Computed values

sapphire (Al2O3), defect pair of chlorine substituting for oxygen and the oxygen vacancy, charge 0, spin 1/2, about C1 symmetry, nucleus: Al with 5 O at 1.86 to 2.05 Å, 2.43 Å from the atom with the most spin | HSE | quadrupole coupling eQVzz/h of ²⁷Al: -12.8 MHz | field-gradient asymmetry η: 0.11 | net spin on the atom (in its Voronoi cell): 0.192 electrons | net s spin on the atom (in its PAW sphere): 0.057 electrons | net p spin on the atom (in its PAW sphere): 0.052 electrons | net d spin on the atom (in its PAW sphere): 0.012 electrons
wurtzite AlN (P63mc), vacancy of N next to interstitial H, charge +1, spin 1/2, about C1 symmetry, nucleus: Al with 3 N at 1.85 to 1.89 Å, with the most spin | DD-PBE0 on HSE06 geometries (remark: this charge is never the stable one) | quadrupole coupling eQVzz/h of ²⁷Al: 14.9 MHz | net spin on the atom (in its Voronoi cell): 0.237 electrons